Simulation summary

* Cu2GeSb2S6 (C2): optB86b-vdW formation energy -0.27 eV/atom
* monoclinic CoBiSrSbO₆ (Pc, No. 7): r2SCAN+U formation energy -1.91 eV/atom
* orthorhombic SnAu₂O₄ (Amm2, No. 38): r2SCAN+rVV10 formation energy -0.86 eV/atom
* monoclinic NbRuO₅ (P2₁/c, No. 14): r2SCAN+rVV10 formation energy -1.98 eV/atom